Within DFT-PBEsol, a (11-20)-oriented trigonal Ga2AlSbAs2 surface [P3m1, #156] (6.2-Å-thick slab) (remark: doubtful: the gap is so narrow that the bands may be crossed or inverted) is found to have a calculated smallest direct gap of 0.261 eV.
Within DFT-r2SCAN, a vanadium atom occupying a Ti lattice site in tetragonal TiAu4 [I4/m, #87] (25% V-doped) is found to have a density of states within about 0.4 eV of the Fermi level of 0.471 states/eV per atom, a spin polarisation near the Fermi level of 15.45 %, a net spin moment of the cell of 1.842 μB and a largest spin moment on one atom of 2.234 μB.
Within PET-OMat-S (machine-learned potential), a neutral Be-on-Zn antisite in BeZnSe2 [P3m1] (36-atom cell, from the pure elements) is found to have a formation energy of -0.28 eV.
CuAu-ordered AlGaAs2 was studied in PET-OMAD-S (machine-learned potential), where its highest zone-centre vibration of the computed cell equals 358.2 cm⁻¹ and its energy of mixing from GaAs and AlAs in the F-43m structure equals 4.176 meV/atom.